First-principles data

| crystal | system | functional | Cu-F distance [Å] |
|---|---|---|---|
| gaseous CuF | name: copper monofluoride | ωB97X-D3(BJ) | 1.774 |